First-principles data

## monoclinic hafnium dioxide in P21/c, #14, O self-interstitial, overall spin moment 1 μB when the defect charge is -1, 0 μB when it is -2
HISS results
remark: one charge is never the lowest (negative U); the host also self-traps holes; such barriers missed their lab check, and real ones can be far lower
Marcus barrier for valence-band hole capture by the -2 charge state: 0.07 eV

## diamond cubic Si in Fd-3m, Pd on Si's site, net spin 0 μB at charge 0 and 1 μB at charge -1
HSE06 results
remark: the spin is unsure; the carrier changes its orbital on the way; such barriers missed their lab check, and real ones can be far lower
electron capture barrier from Marcus theory (initial charge state 0): 0.02 eV

## beta-trisilicon tetranitride, substitutional Al on the Si site, overall spin moment 1 μB when the defect charge is 0, 0 μB when it is -1
HISS results
remark: such barriers missed their lab check, and real ones can be far lower
Marcus barrier for valence-band hole capture by the -1 charge state: 0.00 eV